Calculated properties

Calculations on HfF2I2 in No. 10 (cell parameters taken from HfF2Br2) with PBE+D3(BJ) yield a mean nearest-neighbour (NN) spacing of 2.314 angstrom and an average distance from the I site to the atoms in its nearest-neighbour shell of 2.687 angstrom.